DFT results

KLaRu2Se6 in P4/mmm; MACE-MPA-0 (machine-learned potential); B_0 66 GPa
Zr3N4 in I-43d; r2SCAN+rVV10; m_e* 0.60 m_0
fluorite-type PtGa2, cell parameters taken from PtAl2; MACE-MPA-0 (machine-learned potential); G_Hill 16.06 GPa; Young's modulus E in the Hill approximation 45.99 GPa; single-crystal elastic constant C11 125.7 GPa; single-crystal elastic constant C12 105.8 GPa; single-crystal elastic constant C44 22.18 GPa
W3Mo2 in C2/m, biaxially strained by +1% in the (010) plane; PBE; calculated E_g 0.0 eV